compound & method & remark & ΔH of reaction at 298 K [kJ mol⁻¹] \\
\hline
the gas-phase silylation AlH(CH3)2 + Si2H6 → Al(SiH3)(CH3)2 + SiH4 & PW6B95-D3(BJ)//ωB97X-D3(BJ) & not checked against measurements & -3.3 \\
protonolysis reaction RhH(CO)$_{4}$(g) + CH$_{3}$OH(g) → Rh(CH$_{3}$O)(CO)$_{4}$(g) + H$_{2}$(g) & r²SCAN-D4//ωB97X-D3(BJ) & the same calculation in ωB97M-V missed its lab check on transition metals' reaction enthalpies & 91.3 \\